With r2SCAN+rVV10, we obtain for B-type lutetium sesquioxide a D_calc of 10.39 g cm⁻³ and a cohesive energy per atom of 7.43 eV per atom. When Lu2O3 (bcc, Ia-3) is measured, the density is 9.42 g/cm³. Calculations on CrSe (P4/nmm) with r2SCAN meta-GGA yield a D_calc of 4.77 g cm⁻³, an energy above the convex hull of competing phases of 170 meV per atom, a cohesive energy per atom of 3.56 eV per atom and a density of states at the Fermi level of 0.11 per eV per atom. Experiment gives CrSe (hexagonal, P63/mmc) a density of 6.1 g/cm³ (298 K). With r2SCAN meta-GGA, we obtain for NiCN2 (nickel cyanamide) (R-3m) a D_calc of 4.17 g cm⁻³ and a cohesive energy per atom of 5.42 eV per atom. Calculations on TeSeO6 (R-3) with r2SCAN meta-GGA yield a D_calc of 6.01 g cm⁻³ and a cohesive energy per atom of 3.28 eV per atom.